[DFT (r2SCAN)] Sr₂CeNpN₄ in P2/m: m*h,b = 0.66 m_0, effective mass of holes at 9° to the ab-plane normal = 2.0 m_0, hole eff. mass (9° from a) = 4.9 m_0
[r2SCAN+rVV10] C15H18N4 in P-1: hole effective mass at 3° from the b axis = 2.9 m_0, hole effective mass at 22° from the a* axis = 8.7 m_0, effective mass of holes at 18° to the ab-plane normal = 31 m_0
[DFT (r2SCAN)] Li₂Cr₂TiS₆ in C2/m: m*h,b = 0.57 m_0, effective mass of holes in the a direction = 1.0 m_0, effective mass of holes along c* = 6.4 m_0
[r2SCAN+U] V₃O₅F₃ in Cc: hole effective mass at 10° from the a* axis = 1.9 m_0, hole mass 10° off the c-axis = 12 m_0
[r2SCAN+U] LaZnFeTiO6 in Pc: effective mass of holes in the a direction = 7.0 m_0, m*h,b = 8.6 m_0, effective mass of holes along c* = 13 m_0
[DFT (r2SCAN)] Sm₄GaSbS₉ in Aea2: effective mass of holes in the a direction = 2.7 m_0, m*h,b = 3.1 m_0, effective hole mass along the crystallographic c axis = 10 m_0
[r2SCAN+rVV10] Rb₂CuMgCl₅ in Cmc2₁: effective mass of holes in the a direction = 1.6 m_0, effective hole mass along the crystallographic c axis = 23 m_0
[r2SCAN+U+rVV10] CsCrBr3 in C2/c: m*h,b = 4.1 m_0, effective mass of holes in the a direction = 4.5 m_0, effective mass of holes along c* = 44 m_0
[r2SCAN+rVV10] LaSb₃Se₆ in P2₁/m: effective mass of holes at 3° to the ab-plane normal = 0.74 m_0, m*h,b = 1.1 m_0, hole eff. mass (3° from a) = 4.1 m_0
[r2SCAN+rVV10] CsK₂Sn₂Cl₇ in Imm2: effective mass of holes in the a direction = 0.29 m_0, effective hole mass along the crystallographic c axis = 0.98 m_0
[r2SCAN+rVV10] As₂P in C2/m: effective mass of holes at an angle of 24° to [101] = 0.23 m_0, m*h,b = 0.99 m_0, effective mass of holes at an angle of 13° to [101̄] = 1.3 m_0
[DFT (r2SCAN)] LiPO₃ in P2₁/c: effective mass of holes in the a direction = 2.5 m_0
[DFT (r2SCAN)] LiCu3S2 in Ibam: effective hole mass along the crystallographic c axis = 0.57 m_0, effective mass of holes in the a direction = 1.8 m_0, m*h,b = 5.3 m_0
[r2SCAN+rVV10] C₈H₁₆N₄S₂ in C2/c: [101̄] hole mass = 1.5 m_0, m*h,b = 24 m_0, effective mass of holes at an angle of 17° to [101] = 42 m_0
[r2SCAN+rVV10] Eu(NO3)(OH)2 in P21: m*h,b = 23 m_0, hole mass 7° off the c-axis = 39 m_0
[r2SCAN+rVV10] RbCaRhCl₆ in P312: hole effective mass in the ab plane = 13 m_0, effective hole mass along the crystallographic c axis = 11 m_0
[DFT (r2SCAN)] CsCaPdF₆ in Imma: m*h,b = 0.92 m_0
[DFT (r2SCAN)] AuIrF6 in P-1: effective mass of holes at an angle of 2° to [101] = 1.2 m_0, hole effective mass mh* at 13° from the b* axis = 9.6 m_0, effective mass of holes at an angle of 13° to [101̄] = 33 m_0
[r2SCAN+rVV10] SiHTe in C2/m: hole mass 2° off the c-axis = 0.54 m_0, hole effective mass at 2° from the a* axis = 1.0 m_0, m*h,b = 2.1 m_0
[r2SCAN+U+rVV10] In₂CrTiF₈ in P1̄: effective hole mass along the crystallographic c axis = 0.85 m_0, hole eff. mass (2° from a) = 2.8 m_0
[r2SCAN+rVV10] RbCeBr5 in C2/c: effective mass of holes at an angle of 10° to [101̄] = 3.1 m_0, effective mass of holes at an angle of 14° to [101] = 5.3 m_0, m*h,b = 12 m_0
[r2SCAN+rVV10] CsHoZnSe₃ in Cmcm: effective mass of holes in the a direction = 0.26 m_0, effective hole mass along the crystallographic c axis = 2.0 m_0, m*h,b = 4.5 m_0
[r2SCAN+rVV10] RbCrSnS₄ in Pm: m*h,b = 0.46 m_0, effective mass of holes in the a direction = 6.9 m_0
[r2SCAN+rVV10] CsRhTe₂ in R3̄m: hole effective mass in the ab plane = 1.1 m_0, effective hole mass along the crystallographic c axis = 0.94 m_0
[r2SCAN+rVV10] K₂AgI₃ in Pnma: m*h,b = 2.7 m_0, effective hole mass along the crystallographic c axis = 10 m_0, effective mass of holes in the a direction = 11 m_0
[r2SCAN+rVV10] Sr2CaSnH2 in Cmcm: effective mass of holes in the a direction = 0.63 m_0, m*h,b = 1.9 m_0, effective hole mass along the crystallographic c axis = 2.7 m_0
[DFT (r2SCAN)] CuScSn₂S₅ in Cmc2₁: effective mass of holes in the a direction = 0.46 m_0, effective hole mass along the crystallographic c axis = 2.4 m_0, m*h,b = 35 m_0
[r2SCAN+rVV10] Rb₂Hg₂PdBr₈ in C2/m: effective hole mass along the crystallographic c axis = 4.3 m_0, m*h,b = 9.2 m_0, mh* normal to the bc plane = 17 m_0
[DFT (r2SCAN)] monoclinic Na₃ScF₆: effective mass of holes at 11° to the ab-plane normal = 28 m_0
[r2SCAN+rVV10] Li₄PmTm₃Te₈ in R3̄m: hole effective mass in the ab plane = 0.83 m_0, effective hole mass along the crystallographic c axis = 0.36 m_0
[DFT (r2SCAN)] Ag₂Sb₂S₅ in P1̄: effective mass of holes at an angle of 12° to [111] = 0.32 m_0, effective mass of holes at an angle of 9° to [11̄1] = 1.0 m_0, hole eff. mass (13° from a) = 1.9 m_0
[DFT (r2SCAN)] LiSrBiS₃ in P2₁/m: effective mass of holes at an angle of 18° to [101] = 0.83 m_0, m*h,b = 1.4 m_0, effective mass of holes at an angle of 17° to [101̄] = 3.6 m_0